At the HSE06-D3(BJ) level, the band of the Si-O stretch of O bonded to Hf and Si (mixed with the Hf-O stretch of O bonded to Hf and Si; one mode per cell) at the reacting site before the step O-HfCl3* + H2 → O-HfHCl2* + HCl (earlier: HfCl4 binds at O-H and loses Cl as HCl) on OH-terminated α-cristobalite SiO$_2$(101) with 4.9 single Si-OH groups per nm² (1.6 nm² cell) shows a mean bond length ⟨r⟩ of the stretching bonds of 1.617 Å.